DFT results

Compound & Space group & Method & Remark & Compression modulus [GPa] \\
\hline
trigonal ordered ZrSe$_{1.5}$Te$_{0.5}$ & P3m1 & HSE06+D3(BJ) & - & 40 \\
Rb2MnI4 & I4/mmm & MACE-MPA-0 (machine-learned potential) & - & 15 \\
monoclinic Cd$_4$Zn$_2$Se$_3$STe$_2$ & C2 & GGA-PBEsol & - & 53 \\
rhombohedral TlTaF$_6$ & R$\bar{3}$m & GGA-PBEsol & - & 17 \\
hexagonal HfPtGe & P$\bar{6}$2m & PET-MAD-S 1.6 (machine-learned potential) & doubtful: the cell is unstable against strain in DFT & 164 \\
rhombohedral HfTiNS & R3m & MACE-MPA-0 (machine-learned potential) & - & 168 \\
tetragonal NbCoGe & P4/nmm & GGA-PBEsol & - & 212 \\
monoclinic YLuH$_4$S$_4$Cl$_2$ & Pm & PET-MAD-S 1.6 (machine-learned potential) & - & 22 \\
CaLa2ZrO6 & R-3 & r²SCAN & - & 103 \\
orthorhombic Cs$_2$SiAsP & Ima2 & HSE & - & 16 \\
cubic RhNi$_3$Al$_4$ & Im$\bar{3}$m & HSE & - & 179 \\
Ba2ErPO6 & Fm-3m & MACE-MPA-0 (machine-learned potential) & - & 132 \\
cubic Sr$_2$Cu & Fm$\bar{3}$m & rev-vdW-DF2 & - & 19 \\
monoclinic CdAsO$_2$Cl & P2$_1$/m & SevenNet-0+D3(BJ) (machine-learned potential) & - & 47 \\
orthorhombic ordered ZnS$_{0.25}$Se$_{0.25}$Te$_{0.5}$ & Amm2 & Stillinger-Weber (force field) & - & 82 \\
tetragonal CoAg$_5$ & P4/mmm & EAM (force field) & - & 113 \\